First-principles data

tetragonal Cl1 In1 in I4/mmm; r2SCAN+rVV10; mean electron effective mass: 0.48 m_e
monoclinic Ba1 Br2 F2 Mg1 in Cm; RPBE; mean electron effective mass: 0.43 m_e